Computed values

## cleavage of the Sn–O bond in the tin-oxo resist model cluster Sn(CH3)2(OH)-OSn(OH)2CH3 by aqueous HF, plus 3 explicit H2O, etchant conc. 1 M, route beginning with attachment of the incoming group to the metal
r2SCAN-D4/SMD//B3LYP-D4 results
remark: this method missed its lab check; no saddle was found, so a constrained structure stands in for it; includes the metal's uptake of water; the metal may hold too few waters; forms with a further bridge, which can be much lower, were left out
Gibbs energy of the third transition state relative to the separated reactants (Sn-O forms and Sn-O breaks, 25 °C): -10.7 kJ/mol

## Si-H bond scission in Si(OSiH3)2(SiH3)-H by OH⁻ with N(CH3)4⁺ in aqueous solution (model of silicon's native oxide), reactants plus 3 explicit H2O, preformed etchant complex conc. 1 M, associative mechanism
PBE0-D3(BJ)/SMD//B3LYP-D4 results
remark: this method missed its lab check; in ωB97M-V/SMD it lies below a neighboring minimum, so is no barrier from that side
ΔG(TS3, H transfer) vs. separated reactants at 25 °C: -1.0 kJ/mol

## HF2⁻-induced splitting of ScCl2(H2O)-NHSc(OH)2(H2O) (ScN model cluster) at its Sc–N bond under aqueous conditions, plus 3 explicit H2O, etchant conc. 1 M, route beginning with attachment of the incoming group to the metal
LC-ωPBE-D3(BJ)/SMD//B3LYP-D4 results
remark: this method missed its lab check; no saddle was found, so a constrained structure stands in for it; includes the metal's uptake of water; the metal may hold too few waters; forms with a further bridge, which can be much lower, were left out
Gibbs free energy of TS3 (Sc-N bond cleavage and H transfer) relative to the separated reactants at 25 °C: -97.7 kJ/mol

## the aqueous cleavage of the Si-O bond of Si(CH3)2(OH)-OSiH3 (a cluster model of a low-k organosilicate) by HF with HCl, 3 further explicit waters, etchant at 1 mol/L, its parts already together, associative path
ωB97M-V/C-PCM//B3LYP-D4 results
remark: this method missed its lab check; in ωB97M-V/SMD it lies below a neighboring minimum, so is no barrier from that side
Gibbs free energy of TS3 (Si-O bond cleavage and H transfer) relative to the separated reactants at 25 °C: 41.8 kJ/mol

## rupture of the Si–N bond of Si(OH)2F-NHSiH3 (a molecular model of silicon nitride) by the OH⁻ anion together with the N(CH3)4⁺ cation in water, reactants plus 3 explicit H2O, preformed etchant complex conc. 1 M, associative mechanism
PBE0-D3(BJ)/SMD//B3LYP-D4 results
remark: this method missed its lab check; in ωB97M-V/SMD it lies below a neighboring minimum, so is no barrier from that side
ΔG(TS3, H transfer) vs. separated reactants at 25 °C: 2.9 kJ/mol

## Si–H bond cleavage in Si(OH)3-H by NH2O⁻ in aqueous solution, extra explicit waters: 3, etchant: 1 M, mechanism: associative
ωB97M-V/C-PCM//B3LYP-D4 results
remark: this method missed its lab check; in ωB97M-V/SMD it lies below a neighboring minimum, so is no barrier from that side
ΔG(TS3, H transfer) vs. separated reactants at 25 °C: 0.7 kJ/mol

## OH⁻-induced splitting of the Si–N bond of the water-solvated silicon nitride cluster Si(NH2)2(OH)-NHSiH3, extra explicit waters: 6, etchant: 1 M, mechanism: associative
LC-ωPBE-D3(BJ)/SMD//B3LYP-D4 results
remark: this method missed its lab check; in ωB97M-V/SMD it lies below a neighboring minimum, so is no barrier from that side
ΔG(TS3, H transfer) vs. separated reactants at 25 °C: -2.7 kJ/mol

## HBr attack on an In(OH)2(H2O)-AsH2 cluster representing InAs with In–As bond rupture in aqueous medium, explicit solvation by 3 extra waters, 1 molar etchant in preassociated form, bond from metal to entering group formed first
ωB97M-V/C-PCM//B3LYP-D4 results
remark: this method missed its lab check; in ωB97M-V/SMD it lies below a neighboring minimum, so is no barrier from that side; includes the metal's uptake of water; the metal may hold too few waters
Gibbs free energy of TS3 (In-As bond cleavage) relative to the separated reactants at 25 °C: -36.5 kJ/mol

## aq. H2O2 oxidation of In(OH)2(H2O)-PH2 (In-P bond, InP cluster model), 1 further explicit water, etchant at 1 mol/L, multistep oxidation
DLPNO-CCSD(T)/CBS//B3LYP-D4 plus ωB97M-V/SMD solvation results
remark: this method missed its lab check; in ωB97M-V/SMD it lies below a neighboring minimum, so is no barrier from that side; includes the metal's uptake of water; the metal may hold too few waters
G_rel of the 3rd TS (2 H transfers, T = 25 °C, separated reactants as reference): -291.6 kJ/mol

## breaking of the Ge-O bond in a cluster model of GeO, Ge(OH)-OGeOH, by HF with H3O⁺ participation in the aqueous phase, reactants plus 3 explicit H2O, preformed etchant complex conc. 1 M, associative mechanism
ωB97M-V/C-PCM//B3LYP-D4 results
remark: this method missed its lab check; in ωB97M-V/SMD it lies below a neighboring minimum, so is no barrier from that side
ΔG(TS3, H transfer) vs. separated reactants at 25 °C: -42.1 kJ/mol

## Si-N bond breaking by 2 HF (aqueous, Si3N4 cluster model Si(NH2)(OH)2-NHSiH3), reactants plus 3 explicit H2O, preformed etchant complex conc. 1 M, associative mechanism
LC-ωPBE-D3(BJ)/SMD//B3LYP-D4 results
remark: this method missed its lab check; no saddle was found, so a constrained structure stands in for it
Gibbs free energy of TS3 (Si-N bond cleavage) relative to the separated reactants at 25 °C: -20.9 kJ/mol

## aqueous-phase breaking of the Si–O bond in SiF-O by H3PO4 at a corner of the triangular prism Si6O9, on the edge linking its two triangles, the remaining corners H-terminated, as a cluster model of SiO2, extra explicit waters: 3, etchant: 1 M, mechanism: associative
r2SCAN-D4/SMD//B3LYP-D4 results
remark: this method missed its lab check; in ωB97M-V/SMD it lies below a neighboring minimum, so is no barrier from that side
ΔG(TS3, H transfer) vs. separated reactants at 25 °C: 57.2 kJ/mol

## the aqueous cleavage of the Si-N bond of Si(NH2)(OH)2-NH2 (a cluster model of silicon nitride) by OH⁻ with N(CH3)4⁺, 3 further explicit waters, etchant at 1 mol/L, its parts already together, associative path
ωB97M-V/SMD//B3LYP-D4 results
remark: this method missed its lab check; in ωB97M-V/SMD it lies below a neighboring minimum, so is no barrier from that side
Gibbs free energy of TS3 (Si-N bond cleavage and H transfer) relative to the separated reactants at 25 °C: 3.5 kJ/mol

## H3PO4-aided Si-O hydrolysis step in aqueous etching of Ga silicate (cluster model SiF3-OGa(OH)2(H2O)), extra explicit waters: 3, etchant: 1 M, mechanism: associative
r2SCAN-D4/SMD//B3LYP-D4 results
remark: this method missed its lab check; the vibrations don't confirm a saddle; includes the metal's uptake of water; the metal may hold too few waters; forms with a further bridge, which can be much lower, were left out
Gibbs free energy of TS3 (Si-O bond cleavage and H transfer) relative to the separated reactants at 25 °C: -4.2 kJ/mol

## the aqueous cleavage of the Ga-N bond of GaF2(H2O)-NHGa(OH)2(H2O) (a cluster model of GaN) by HF2⁻, 3 further explicit waters, etchant at 1 mol/L, a path on which the metal first binds the new group
ωB97M-V/SMD//B3LYP-D4 results
remark: this method missed its lab check; no saddle was found, so a constrained structure stands in for it; includes the metal's uptake of water; the metal may hold too few waters; forms with a further bridge, which can be much lower, were left out
Gibbs free energy of TS3 (Ga-N bond cleavage) relative to the separated reactants at 25 °C: 18.9 kJ/mol

## H3PO4 attack on a Si(OH)2F-OSiH3 cluster representing SiO2 with Si–O bond rupture in aqueous medium, 1 further explicit water, etchant at 1 mol/L, associative path
ωB97M-V/SMD//B3LYP-D4 results
remark: this method missed its lab check; in ωB97M-V/SMD it lies below a neighboring minimum, so is no barrier from that side
Gibbs free energy of TS3 (Si-O bond cleavage) relative to the separated reactants at 25 °C: 52.2 kJ/mol

## H3O⁺-assisted hydrolysis of Si(OSiH3)2F–OSiH3 (a cluster mimicking SiO2) at the Si–O bond in water, extra explicit waters: 3, etchant: 1 M, mechanism: associative
r2SCAN-D4/SMD//B3LYP-D4 results
remark: this method missed its lab check; in ωB97M-V/SMD it lies below a neighboring minimum, so is no barrier from that side; probably too high, as the hydronium must stay beside the bond
Gibbs free energy of TS3 (Si-O bond cleavage) relative to the separated reactants at 25 °C: 77.8 kJ/mol

## HF attack on a Si(OH)2F-OSiH3 cluster representing SiO2 with Si–O bond rupture in aqueous medium, extra explicit waters: 4, etchant: 1 M, mechanism: associative
r2SCAN-D4/SMD//B3LYP-D4 results
remark: this method missed its lab check; in ωB97M-V/SMD it lies below a neighboring minimum, so is no barrier from that side
Gibbs free energy of TS3 (Si-O bond cleavage) relative to the separated reactants at 25 °C: 32.3 kJ/mol

## HBr attack on an In(OH)2(H2O)-PH2 cluster representing InP with In–P bond rupture in aqueous medium, explicit solvation by 3 extra waters, 1 molar etchant in preassociated form, bond from metal to entering group formed first
LC-ωPBE-D3(BJ)/SMD//B3LYP-D4 results
remark: this method missed its lab check; in ωB97M-V/SMD it lies below a neighboring minimum, so is no barrier from that side; includes the metal's uptake of water; the metal may hold too few waters
Gibbs free energy of TS3 (In-P bond cleavage) relative to the separated reactants at 25 °C: -36.7 kJ/mol

## aqueous reaction TiF3-OSi(OH)3 + HCl (Ti–O cleavage, Ti silicate cluster model), explicit solvation by 3 extra waters, 1 molar etchant in preassociated form, bond from metal to entering group formed first
r2SCAN-D4/SMD//B3LYP-D4 results
remark: this method missed its lab check; no saddle was found, so a constrained structure stands in for it; includes the metal's uptake of water; the metal may hold too few waters; forms with a further bridge, which can be much lower, were left out
Gibbs free energy of TS3 (Ti-O bond cleavage) relative to the separated reactants at 25 °C: 5.4 kJ/mol